Computed values

According to r2SCAN, monoclinic Mg4SnSeS2Te2 (Pm) has a mean distance from S to its 6 nearest neighbours of 2.739 Å and a mean distance from Se to its 6 nearest neighbours of 2.828 Å. According to PBEsol, Pb4Cd3Te2SSe4 (Cm) has a mean distance from S to its 6 nearest neighbours of 2.924 Å and a mean distance from Te to its 6 nearest neighbours of 3.085 Å.